Simulation summary

| Formula | Space group | Theory | Result |
|---|---|---|---|
| ZnThPN | R-3m, No. 166 | DFT (r2SCAN) | ⟨q_Bader⟩(Th) 2.37 e; ⟨q_Bader⟩(Zn) 0.66 e; ⟨q_Bader⟩(P) -1.27 e; ⟨q_Bader⟩(N) -1.75 e |
| V3Rh3Pd2 | Immm | DFT (r2SCAN) | ⟨q_Bader⟩(V) 1.10 e; ⟨q_Bader⟩(Rh) -0.80 e; ⟨q_Bader⟩(Pd) -0.46 e |
| Ga2Ag3Ca2 | C2/m, No. 12 | DFT (r2SCAN) | ⟨q_Bader⟩(Ca) 1.38 e; ⟨q_Bader⟩(Ag) -0.61 e; ⟨q_Bader⟩(Ga) -0.46 e |
| CuY2TlSe4 | Cmcm, No. 63 | r2SCAN+rVV10 | ⟨q_Bader⟩(Tl) 0.61 e; ⟨q_Bader⟩(Y) 1.95 e; ⟨q_Bader⟩(Cu) 0.33 e; ⟨q_Bader⟩(Se) -1.21 e |
| YMn2Ga4 | I4/mmm | DFT (r2SCAN) | ⟨q_Bader⟩(Y) 1.56 e; ⟨q_Bader⟩(Mn) 0.33 e; ⟨q_Bader⟩(Ga) -0.55 e |
| MoHfAs4 | Cm, No. 8 | DFT (r2SCAN) | ⟨q_Bader⟩(Hf) 1.67 e; ⟨q_Bader⟩(Mo) 0.81 e; ⟨q_Bader⟩(As) -0.62 e |
| ZnSr2H6 | P-3m1, No. 164 | DFT (r2SCAN) | ⟨q_Bader⟩(Sr) 1.47 e; ⟨q_Bader⟩(Zn) 0.78 e; ⟨q_Bader⟩(H) -0.62 e |
| CrF3 | Pnma | r2SCAN+U | ⟨q_Bader⟩(Cr) 2.11 e; ⟨q_Bader⟩(F) -0.70 e |
| Al5Ti2Sc | I4/mmm, No. 139 | DFT (r2SCAN) | ⟨q_Bader⟩(Sc) 1.27 e; ⟨q_Bader⟩(Ti) 0.79 e; ⟨q_Bader⟩(Al) -0.57 e |
| K2BrCl | R-3m | r2SCAN+rVV10 | ⟨q_Bader⟩(K) 0.84 e; ⟨q_Bader⟩(Br) -0.83 e; ⟨q_Bader⟩(Cl) -0.85 e |
| Fe3Si | Fm-3m | DFT (r2SCAN) | ⟨q_Bader⟩(Fe) 0.05 e; ⟨q_Bader⟩(Si) -0.14 e |
| Ba2Ni4Ga3Ge | P-4m2 | DFT (r2SCAN) | ⟨q_Bader⟩(Ba) 1.24 e; ⟨q_Bader⟩(Ni) -0.50 e; ⟨q_Bader⟩(Ga) -0.09 e; ⟨q_Bader⟩(Ge) -0.22 e |
| Mg2Ca5Sr4 | P2/m, No. 10 | DFT (r2SCAN) | ⟨q_Bader⟩(Sr) 0.98 e; ⟨q_Bader⟩(Ca) -0.13 e; ⟨q_Bader⟩(Mg) -1.61 e |
| Ta6NbAl | Cmmm | DFT (r2SCAN) | ⟨q_Bader⟩(Ta) -0.01 e; ⟨q_Bader⟩(Nb) -0.01 e; ⟨q_Bader⟩(Al) 0.06 e |
| C13H13N3O2S | P-1, No. 2 | r2SCAN+rVV10 | ⟨q_Bader⟩(C) 0.39 e; ⟨q_Bader⟩(H) 0.07 e; ⟨q_Bader⟩(O) -1.20 e; ⟨q_Bader⟩(N) -1.28 e; ⟨q_Bader⟩(S) 0.16 e |
| RhCaB4 | Cmmm, No. 65 | DFT (r2SCAN) | ⟨q_Bader⟩(Ca) 1.39 e; ⟨q_Bader⟩(Rh) -0.06 e; ⟨q_Bader⟩(B) -0.33 e |